At the r2SCAN level, Cl$_6$HgLi$_2$Zn [R3] shows a basal-plane hole effective mass of 5.0 m_0 and a hole mass parallel to the c-axis of 4.5 m_0. According to r2SCAN, H$_6$OsTh [R$\bar{3}$m] has a basal-plane hole effective mass of 2.1 m_0 and a hole mass parallel to the c-axis of 4.0 m_0. According to r2SCAN+rVV10, ClI$_3$U [C2/m] has a m*$_h$ (4° off [101]) of 8.7 m_0, a hole effective mass along the b axis of 12 m_0 and an effective mass of holes at 25° to the c-axis of 13 m_0. According to r2SCAN+U, AgNi$_2$O$_6$Te [P1] has an effective hole mass along a direction 5 degrees from the crystallographic b axis of 0.99 m_0, a hole effective mass at 18° from the a* axis of 2.1 m_0 and a m*$_h$ (18° off [10$\bar{1}$]) of 9.6 m_0. According to r2SCAN, CaAl2B28 [P1] has a m*$_h$ (20° off [1$\bar{1}$1]) of 0.61 m_0, a m*$_h$ (7° off [011]) of 1.6 m_0 and a m*$_h$ (5° off [110]) of 4.2 m_0. According to r2SCAN, Ag$_2$F$_8$Si [C2/m] has a hole effective mass along the b axis of 1.8 m_0 and a hole mass parallel to the c-axis of 2.4 m_0. According to r2SCAN+rVV10, Ag$_2$Sc$_2$Se$_6$U [C2/m] has a hole effective mass along the b axis of 4.5 m_0, a m*$_h$ (20° off [101]) of 4.6 m_0 and a m*$_h$ (18° off [10$\bar{1}$]) of 8.6 m_0. At the r2SCAN+U level, Na2LiCoF6 [I4/m] shows a basal-plane hole effective mass of 4.5 m_0 and a hole mass parallel to the c-axis of 28 m_0. According to r2SCAN+rVV10, AuSb2Xe2F12 [P-1] has a m*$_h$ (6° off [01$\bar{1}$]) of 9.2 m_0. At the r2SCAN+rVV10 level, Br$_3$InMg [Pnma] shows a hole effective mass along the a axis of 0.65 m_0, a hole effective mass along the b axis of 1.1 m_0 and a hole mass parallel to the c-axis of 4.3 m_0. According to r2SCAN, Ag3SbBr2F6 [C2/m] has a m* of holes at 10° from the normal to (001) of 1.1 m_0, a hole effective mass along the b axis of 1.1 m_0 and an effective mass of holes at 10° to the a-axis of 3.0 m_0. At the r2SCAN level, KO$_5$RuSr$_2$ [Immm] shows a hole effective mass along the a axis of 3.0 m_0, a hole effective mass along the b axis of 12 m_0 and a hole mass parallel to the c-axis of 31 m_0. According to r2SCAN+rVV10, C11H24N2O4 [P1] has an effective hole mass along a direction 3 degrees from the crystallographic b axis of 1.9 m_0 and a hole effective mass at 11° from the a* axis of 13 m_0. According to r2SCAN, BaGeO$_6$Te [P$\bar{6}$c2] has a basal-plane hole effective mass of 3.0 m_0 and a hole mass parallel to the c-axis of 1.8 m_0. At the r2SCAN level, Nd$_6$O$_{12}$Tc [R$\bar{3}$] shows a basal-plane hole effective mass of 36 m_0 and a hole mass parallel to the c-axis of 4.2 m_0. At the r2SCAN+rVV10 level, BSe (boron monoselenide) [R3m] shows a basal-plane hole effective mass of 1.8 m_0 and a hole mass parallel to the c-axis of 0.26 m_0.